{"formula": "the Σ11 (113)[1-10] symmetric tilt grain boundary in fluorite CoSi2", "xc": "r²SCAN", "remark": "not checked against measurements; may include another fault beside the boundary; a lower structure may exist", "work of separation [J m-2]": 3.26}
{"formula": "reaction SiH3OCH(CH2N(CH3)2)(CH3)* → SiH2OCH(CH2N(CH3)2)(CH3)* + H* on Ni/Si-terminated NiSi(010) (axes b < a < c)", "xc": "harmonic transition-state theory on RPBE//rev-vdW-DF2", "remark": "it probably has a faster way to split", "log10 of the reverse rate coefficient in s⁻¹ per surface site at 300 °C, for unit coverages of the reacting species": 6.5, "log10 of the reactive sticking probability at 300 °C": -9.6}
{"formula": "ferroelectric orthorhombic HfO2", "case": "carbon hopping between interstitial positions, path: the lowest for long-range travel along one line, charge +4", "xc": "GGA-PBEsol", "remark": "a rival form or path lies close; not checked against measurements", "migration volume (positive if pressure raises the barrier) [Å3]": -2.2, "slope of migration energy vs. tensile biaxial strain in the (001) plane [meV/%]": 39, "strain sensitivity of the diffusion (migration) barrier, ∂E_m/∂ε, uniaxial stress along [100], tension positive [meV/%]": 33}
{"formula": "transfer of one hydrogen atom from NH3* to the surface, leaving NH2*, on Ru(0001) initially covered with 1.9 Cp rings/nm²", "case": "surface cell area 1.59 nm²", "xc": "harmonic transition-state theory on rev-vdW-DF2", "remark": "this method missed its lab check on clean surfaces' barriers", "log10(k_f/s⁻¹) at 200 °C": 3.9, "log10(k_f/s⁻¹) at 300 °C": 5.6, "log10(k_f/s⁻¹) at 400 °C": 6.7, "log10 of the reverse rate coefficient in s⁻¹ per surface site at 300 °C, for unit coverages of the reacting species": 1.4}
{"formula": "gas-phase dissociative electron attachment e⁻ + GeMe2(OMe)2 → GeMe(OMe)2⁻ + CH3", "xc": "PBE0-D3(BJ)//ωB97X-D3(BJ)", "remark": "not checked against measurements", "E_th (thermochemical, 0 K) [eV]": 1.45}
{"formula": "layered hexagonal (held flat) AlN with Er on 50% of the cation sites", "case": "stress-free, one quasi-random Al24Er24N48 cell", "xc": "r2SCAN+rVV10", "remark": "not checked against measurements", "relative energy with respect to the wurtzite phase [meV per formula unit]": 138.4}
{"formula": "amorphous 2:1:1 indium-gallium-zinc oxide", "case": "O atom (neighbours Zn at 1.90 Å (which has 3 O), Zn at 2.01 Å (4 O), In at 2.11 Å (4 O), In at 2.33 Å (6 O); 2.67 Å from the defect) at an O vacancy (charge +1; the missing O was bonded to 2 In and 2 Zn; nearest metals In at 2.1 Å, Zn at 2.2 Å, In at 2.3 Å, Zn at 2.5 Å and Zn at 3.5 Å)", "xc": "LAK on r2SCAN geometries", "remark": "a learned potential made the glass; it may ionize in a larger cell; this form is never the stable one in HSE06", "s-like net spin within the atom's PAW radius [electrons]": 0.008, "p-electron spin moment of the atom within its PAW sphere [electrons]": 0.056}
{"formula": "amorphous SiO2 with 4.1 OH/nm²", "case": "reaction O-H* + O-Ru(C5H5)* → (O)2Ru* + CpH (later ligand exchange; following O-H* + RuCp2 → O-Ru(C5H5)* + CpH; the grafted Ru is bonded to one O and one OH of the surface), 1.45 nm² surface cell", "xc": "HSE06-D3(BJ)//r2SCAN+rVV10", "remark": "not checked against measurements; one patch of a glass that a learned potential made", "energy of reaction to the separated products, best of the sites examined [eV]": 3.36}
{"formula": "surface-hydroxylated m-ZrO2(-111) (4.5 OH_br/nm²)", "case": "surface O atom (bonded to H and Zr, and to Mo of the adsorbate; 0.8 Å above the adsorbate-free surface's top heavy atom) beside intact adsorbed MoO2Cl2, 0.75 nm⁻² coverage", "xc": "r2SCAN+rVV10", "remark": "a bond of the surface opens", "bond distance R(O–H) [Å]": 0.96, "bond distance R(O–Zr) [Å]": 2.14, "O–Mo bond length to the adsorbate [Å]": 2.19}
{"formula": "gas-phase dissociative ionization e⁻ + nBuOH → CH2CH2OH + C2H5⁺ + 2 e⁻", "case": "parent molecule: 1-butanol", "xc": "r2SCAN-D4//ωB97X-D3(BJ)", "E_th (thermochemical, 0 K) [eV]": 11.61}
{"formula": "interstitial H in amorphous In-Ga-Zn oxide (In:Ga:Zn = 4:1:1)", "case": "174-atom sample no. 6, Fermi level at the conduction band minimum, against ½H2", "xc": "HISS", "remark": "a learned potential made the glass; not checked against measurements", "formation energy of the energetically most favourable site, charge +1 [eV]": -1.74, "E_form at the most stable site (q = -1, hydride only for q = -1) [eV]": 0.36}
{"formula": "non-crystalline In2O3", "case": "H atom (neighbours In at 1.78 Å (which has 4 O), In at 2.25 Å (5 O); nearest O at 2.52 and 2.58 Å) at an O vacancy holding one H (charge +1; as H on metal; the missing O was bonded to 4 In; nearest metals In at 1.8 Å, In at 2.6 Å, In at 2.6 Å, In at 3.6 Å and In at 3.6 Å)", "xc": "LAK on r2SCAN geometries", "remark": "such values missed their lab check, which had only other elements; a learned potential made the glass; includes a lasting rearrangement of the glass", "nuclear quadrupole coupling constant C_Q of ²H [MHz]": 0.048, "EFG asymmetry parameter η": 0.37}
{"formula": "CNTi2", "sg": "I4_1/amd, tetragonal", "case": "point defect Cu_N, chemically ordered alloy", "xc": "PBEsol on r2SCAN geometries", "remark": "not checked against measurements", "E_sol(Cu) vs. bulk Cu and N2 [eV]": 5.81}
{"formula": "Au3Ca5", "sg": "I4/mcm, tetragonal", "case": "at the r2SCAN equilibrium geometry", "xc": "r2SCAN with spin–orbit coupling + Boltzmann transport with a constant relaxation time", "remark": "the same calculation in r2SCAN missed its lab check on Hall coefficients for a constant mean free path; a component's sign depends on the scattering that is assumed", "low-field ordinary Hall constant at 295 K for a field applied along the a direction (positive if hole-like) [×10⁻¹⁰ m³/C]": -12.7, "ordinary Hall coefficient R_0 in the low-field limit (T = 295 K, H ∥ c, negative for electrons) [×10⁻¹⁰ m³/C]": -1.15, "orientationally averaged weak-field ordinary Hall coefficient at 295 K [×10⁻¹⁰ m³/C]": -8.87}
{"formula": "2×1-reconstructed Si(100) slab with both atoms of every dimer singly Cl-terminated", "case": "C atom (in C3H6O2; bonded to 3 H and C) of reacted EtCOOH (inserted into a surface Si-Si bond), 0.85 nm⁻² coverage", "xc": "r2SCAN ΔSCF on r2SCAN+rVV10 geometries", "remark": "not checked against measurements; other products may be lower", "core-level C 1s binding-energy shift (relative to C bonded to 3 H and C in gaseous EtCOOH) [eV]": -0.71, "initial-state part of the C 1s shift (relative to C bonded to 3 H and C in gaseous EtCOOH) [eV]": 0.87, "final-state (screening) part of the C 1s shift (relative to C bonded to 3 H and C in gaseous EtCOOH) [eV]": -1.58}
{"formula": "SiH2(NEt2)2 adsorbed on hydroxylated rutile SnO2(110), with 4.7 terminal OH and 4.7 bridging OH per nm²", "case": "molecular adsorption, coverage 0.58 nm⁻²", "xc": "r2SCAN+rVV10", "remark": "the gap nearly closes, so it's sensitive to the cell and method; at best metastable, as a reacted form is lower in r2SCAN+rVV10", "surface deformation energy [eV]": 0.14, "distortion energy of the adsorbate, E_dist,ads [eV]": 0.22, "interaction energy of the strained adsorbate and surface in the distortion/interaction analysis [eV]": -1.23, "non-local van der Waals contribution to the adsorption energy [eV]": -0.67}
{"formula": "breakup of surface-bound SiHI3 into surface-bound SiHI2 and I fragments on (021)-oriented, Si-terminated C49 TiSi2 (crystal axes chosen so that a < c < b)", "xc": "rev-vdW-DF2", "remark": "the saddle is mainly another motion than the bond's breaking", "silicon-iodine distance in the activated complex (bond being broken) [Å]": 2.50, "ν_imag of the transition state (magnitude, slab frozen) [cm^-1]": 118, "q_Bader(ads) at the TS [e]": -0.18, "E_ZPE(TS) − E_ZPE(IS) [eV]": -0.03}
{"formula": "short-circuited Mo(110)/Pca2_1-Hf0.5Zr0.5O2(001)/Mo(110) heterostructure", "case": "8 cation planes thick, ordered alloy, bcc Mo strained to fit the film, abrupt single-domain model, polarization counted from cubic fluorite, with 1/6 O removed for each outermost cation at its top interface, polarized away from the top interface", "xc": "RPBE on r2SCAN+rVV10 geometries", "remark": "the same calculation in HSE06 missed its lab check", "electron Schottky barrier height with polarization pointing away from the interface [eV]": 1.50, "Φ_n (P pointing toward the interface) [eV]": 1.26, "hole Schottky barrier height with polarization pointing away from the interface [eV]": 2.65, "hole Schottky barrier height with polarization pointing toward the interface [eV]": 2.89}
{"formula": "amorphous 5:1:3 indium-gallium-zinc oxide", "case": "O atom (bonded to 2 In and 2 Zn; 3.31 Å from the defect) at an O vacancy holding two H (charge 0; as two H on metals; the missing O was bonded to 2 In and 1 Zn; nearest metals In at 2.1 Å, In at 2.1 Å, Zn at 2.2 Å, In at 3.2 Å and Zn at 3.2 Å)", "xc": "LAK on r2SCAN geometries", "remark": "such values missed their lab check; a learned potential made the glass; the sign means little, as η is near 1", "C_Q (e²qQ/h) of ¹⁷O [MHz]": 2.07}
{"formula": "Ta(NH3)Cl* → TaCl* + NH3* on TaN(10-11) (ε phase, N-term.)", "xc": "rev-vdW-DF2", "tantalum-nitrogen distance in the activated complex (bond being broken) [Å]": 3.17, "ν_imag of the transition state (magnitude, slab frozen) [cm^-1]": 39, "q_Bader(ads) at the TS [e]": 0.68, "E_ZPE(TS) − E_ZPE(IS) [eV]": -0.02}
{"formula": "gaseous Fe(CO)3(OH2)", "case": "name: aquatricarbonyliron", "xc": "binary-encounter-Bethe (BEB) theory on Hartree-Fock orbitals with an ωB97M-V threshold", "remark": "not checked against measurements; Hartree-Fock's electronic state may differ from DFT's", "50 eV total electron ionisation (EI) cross-section [Å²]": 11.2, "70 eV total electron ionisation (EI) cross-section [Å²]": 12.7, "100 eV total electron ionisation (EI) cross-section [Å²]": 13.1, "200 eV total electron ionisation (EI) cross-section [Å²]": 11.6, "500 eV total electron ionisation (EI) cross-section [Å²]": 7.48, "1000 eV total electron ionisation (EI) cross-section [Å²]": 4.72}
{"formula": "4H-CSi", "case": "point defect O_C, hexagonal C site, spin moment 0 μB in charge state +2 and 1 μB in charge state +1", "xc": "HSE", "remark": "such barriers missed their lab check, and real ones can be far lower", "classical hole capture barrier at charge +1 from the configuration coordinate diagram [eV]": 2.11, "Marcus barrier for valence-band hole capture by the +1 charge state [eV]": 1.15}
{"formula": "amorphous 1:1:2 indium-gallium-zinc oxide", "case": "O atom (bonded to 4 Zn; 3.32 Å from the defect) at an O vacancy (charge 0; the missing O was bonded to 1 Ga and 3 Zn; nearest metals Ga at 1.4 Å, Zn at 1.7 Å, Zn at 2.0 Å, Zn at 2.2 Å and In at 2.9 Å)", "xc": "HSE06 on r2SCAN geometries", "remark": "such values missed their lab check; a learned potential made the glass", "C_Q (e²qQ/h) of ¹⁷O [MHz]": -2.06}
{"formula": "organosilicate glass (SiCOH) with CH3/Si = 2/3 (Si27C18O45H54 model)", "case": "one CO2 molecule, at the bottleneck of one simulation cell, centered 1.95 Å from the nearest atom of the unperturbed glass, shortest guest–host contact O···H 2.27 Å", "xc": "r2SCAN on r2SCAN+rVV10 geometries", "remark": "not checked against measurements; the glass is a bond-switching model", "energy barrier for permeation from the gas phase to the highest saddle point on the most favourable path through the glass [eV]": 0.13, "E_a for diffusion (highest transition state on the easiest route through the glass vs. the most stable site) [eV]": 0.35}